Calculated properties

| Crystal | Space group | experimental value | Method | Result |
|---|---|---|---|---|
| ordered Hf₀.₅Zr₀.₅Rh₃ | P4/mmm, #123 | - | r2SCAN meta-GGA | volume-specific absorption cross-section σ_abs/V of a small sphere in H₂O (400–700 nm) 12 μm²/μm³; volume-specific absorption cross-section σ_abs/V of a small sphere in H₂O (700–1350 nm) 3.3 μm²/μm³ |
| TaVNiPt | Pmmm, #47 | - | r2SCAN meta-GGA | occupation n_5d per Ta atom 4.1; Ta 5d-band center vs. EF (occupied states) -2.80 eV; occupation n_3d per V atom 4.0; V 3d-band center vs. EF (occupied states) -1.76 eV; occupation n_3d per Ni atom 8.8; Ni 3d-band center vs. EF (occupied states) -2.20 eV |
| MnGeON | P4/nmm, #129 | - | r2SCAN+rVV10 | Pugh ratio (K/G) 1.84; P-wave velocity VP 4.46 km/s; transverse acoustic velocity 2.50 km/s; Debye velocity 2.79 km/s; Debye characteristic temperature 347 K; minimum lattice thermal conductivity 0.92 W/m·K |
| V₃Fe | Fm3̄m, #225 | - | r2SCAN meta-GGA | spontaneous magnetization 0.16 T; spin polarisation P(EF) -58 % |
| AgIn₅Te₈ | C2, #5 | - | r2SCAN+rVV10 | C46 0.0 GPa |
| Ca₄PdGa | C2/c, #15 | - | r2SCAN meta-GGA | closest Ca–Pd contact distance 2.97 Å; closest Ca–Ga contact distance 3.10 Å |
| Pd₈Bi₂As | C2/m, #12 | - | r2SCAN meta-GGA | volume-specific absorption cross-section σ_abs/V of a small sphere in H₂O (400–700 nm) 18 μm²/μm³; volume-specific absorption cross-section σ_abs/V of a small sphere in H₂O (700–1350 nm) 5.0 μm²/μm³ |
| NbNiCu | P6̄m2, #187 | - | r2SCAN meta-GGA | interband ε2 at 0.5 eV 32; interband ε2 at 0.75 eV 22; interband ε2 at 1 eV 21; interband ε2 at 1.25 eV 31; interband ε2 at 1.5 eV 35; interband ε2 at 2 eV 26 |
| Ca₂MnPt₄Si₃ | P4̄m2, #115 | - | r2SCAN meta-GGA | calculated band gap Eg 0.00 eV |
| Tb(SO₄)(OH) | P2₁/c, #14 | - | r2SCAN meta-GGA | closest H–O contact distance 0.97 Å; closest S–O contact distance 1.46 Å; closest Tb–O contact distance 2.26 Å |
| K₃Na₃CdCl₈ | R3̄m, #166 | - | HSE06 hybrid DFT | calculated band gap Eg 5.57 eV |
| Y8C3Te2 | P-1 | - | r2SCAN meta-GGA | closest Y–C contact distance 2.44 Å; closest Y–Te contact distance 3.01 Å |
| Sc₂MgP₂ | P4/mbm, #127 | - | r2SCAN meta-GGA | interband ε2 at 0.5 eV 25; interband ε2 at 0.75 eV 17; interband ε2 at 1 eV 12; interband ε2 at 1.25 eV 15; interband ε2 at 1.5 eV 21; interband ε2 at 2 eV 20 |
| ErIrGe | Pnma, #62 | - | r2SCAN meta-GGA | C44 91.3 GPa; C55 77.3 GPa; C66 77.6 GPa |
| Sr₃Ce₂ThP₆ | C2/m, #12 | - | r2SCAN+rVV10 | energy offset between the first and second valence bands 0.00 eV |
| In₆SnBi | P4/mmm, #123 | - | r2SCAN meta-GGA | free-carrier plasma energy without interband screening 7.92 eV; lowest principal unscreened plasma frequency 7.24 eV; energy of the lowest plasmon mode 11.35 eV; plasmonic figure of merit −ε′/ε″ at 633 nm 1.5; solar absorptance αs (opaque) 15 %; visible light transmittance of a 10 nm film 13 % |
| K₃SmAc₂S₆ | C2/m, #12 | - | r2SCAN+rVV10 | closest Sm–S contact distance 2.83 Å; closest Ac–S contact distance 2.97 Å; closest K–S contact distance 3.18 Å |
| La₂SnBi₄ | I4/mmm, #139 | - | r2SCAN+rVV10 | occupation n_5d per La atom 2.1; occupation n_4f per La atom 0.2; La 4f-band center vs. EF (occupied states) -1.16 eV; occupation n_5s per Sn atom 1.6; Sn 5s-band center vs. EF (occupied states) -6.94 eV; occupation n_5p per Sn atom 2.4 |
| Ce₂NpN₂Se₂ | C2/m, #12 | - | r2SCAN meta-GGA | atomic volume 21.8 Å^3/atom |
| Cu₅Ge₂Te₇ | C2, #5 | - | r2SCAN+rVV10 | free-carrier plasma frequency 2.41 eV; Fermi-surface rms average of vF 4.63 ×10⁵ m/s; ρλ 41.9 ×10⁻¹⁶ Ω m²; lowest Drude plasma frequency 2.10 eV; ωp,max 2.57 eV; resistivity × MFP along the best axis 37.0 ×10⁻¹⁶ Ω m² |
| La₂Al | P6̄2m, #189 | - | r2SCAN meta-GGA | spontaneous magnetization 0.12 T; spin polarisation P(EF) 70 % |
| Ca₃PtBi₂ | Pnma, #62 | - | HSE06 hybrid DFT | calculated lowest direct bandgap 0.28 eV; calculated band gap in the presence of spin-orbit coupling 0.10 eV; calculated Eg^dir (with SOC) 0.21 eV |
| SmNi₂B₂ | C2/c, #15 | - | r2SCAN meta-GGA | free-carrier plasma frequency 3.35 eV; Fermi-surface rms average of vF 3.47 ×10⁵ m/s; ρλ 16.1 ×10⁻¹⁶ Ω m²; lowest Drude plasma frequency 2.69 eV; ωp,max 3.70 eV; resistivity × MFP along the best axis 13.6 ×10⁻¹⁶ Ω m² |
| RbKTeO₃ | P3̄, #147 | - | r2SCAN meta-GGA | oxygen electric field gradient (Vzz) 10.4 ×10²¹ V/m²; η of the EFG at O 0.10; magnitude of CQ(O) 6.44 MHz; highest zero-field quadrupole resonance frequency of the O nuclei 1.93 MHz |
| La3RhAuO | P21/m | - | r2SCAN meta-GGA | ⟨q_Bader⟩(La) 1.52 e; ⟨q_Bader⟩(Rh) -1.73 e; ⟨q_Bader⟩(Au) -1.46 e; ⟨q_Bader⟩(O) -1.36 e |
| BaCaNiF₆ | P3̄1c, #163 | - | r2SCAN+U | average volume of barium atoms by Bader partitioning 26.5 Å^3; average volume of calcium atoms by Bader partitioning 11.7 Å^3; average volume of nickel atoms by Bader partitioning 8.9 Å^3; average volume of fluorine atoms by Bader partitioning 16.9 Å^3 |
| RhI₂Br | C2/m, #12 | - | r2SCAN+rVV10 | hole DOS effective mass 3.4 mₑ; effective density of states in the valence band at room temperature 1.6e+20 cm⁻³; energy offset between the first and second valence bands 0.15 eV |
| Ni₂Pd₄Pt₃ | C2/m, #12 | - | r2SCAN meta-GGA | formation energy -0.05 eV per atom |
| C16H12CdCl2N4O2 | C2/c | - | r2SCAN+rVV10 | C11 29.0 GPa; C12 11.1 GPa; C13 2.1 GPa; C22 27.1 GPa; C23 8.0 GPa; C33 44.9 GPa |
| Ca3Ag3Au2 | P-62m | - | r2SCAN meta-GGA | bandwidth of hyperbolic dispersion 0.00 eV; avg. Im ε_inter for λ from 800 to 2500 nm 32 |
| TlAgCuBr₃ | P2₁/m, #11 | - | r2SCAN + SOC | VB spin splitting 0.00 meV; valence-band spin-splitting coefficient α 0.00 eV Å; spin splitting of the conduction band 0.00 meV; conduction-band spin-splitting constant α 0.00 eV Å |
| TiF3 | Cmmm | TiF3 (R-3c): density = 3 g/cm³ (powder) | r2SCAN+U | modulus of rigidity 40.7 GPa; Young's modulus 108 GPa; Poisson's ratio ν 0.33; density ρ 2.83 g/cc; hydrostatic bulk modulus 106 GPa; universal anisotropic index 7.4 |